DFT results

r2SCAN+rVV10 gives trisilylamine adsorbed on bare β-Ga2O3(010) (coverage 0.73 per nm², intact) (remark: the surface is metastable, as it has a lower form; at best metastable, as a reacted form is lower in r2SCAN+rVV10) a min. d(Si–O), adsorbate Si to surface O of 1.78 angstrom, a min. d(H–Ga), adsorbate H to surface Ga of 1.76 angstrom, a maximum change in Si–H bond length upon adsorption of 0.193 angstrom and a maximum change in Si–N bond length upon adsorption of 0.133 angstrom.
r2SCAN+rVV10 predicts that SiCl4 adsorbed on GaAs(110), with one OH on each top Ga and one H on each top As (coverage 0.74 per nm², intact) (remark: the surface is metastable, as it has a lower form; at best metastable, as a reacted form is lower in r2SCAN+rVV10) has a min. d(Si–O), adsorbate Si to surface O of 1.73 angstrom and a maximum change in Si–Cl bond length upon adsorption of 0.211 angstrom.
r2SCAN+rVV10 gives clean anatase TiO2(101) with adsorbed SiF2 (coverage 0.86 per nm², intact) (remark: the gap nearly closes, so it's sensitive to the cell and method) a min. d(Si–O), adsorbate Si to surface O of 1.63 angstrom and a maximum change in Si–F bond length upon adsorption of -0.025 angstrom.